Simulation summary

At the r2SCAN level, GdCu2 (space group Imma) (remark: the magnetic order is undecided) shows an abs(P(EF)) of 4 %.

At the r2SCAN level, EuCo2As2 (space group I4/mmm) (remark: the magnetic order is undecided) shows an abs(P(EF)) of 27 % and a ferromagnetic stabilization energy relative to the lowest competing magnetic order of 3 meV per magnetic atom.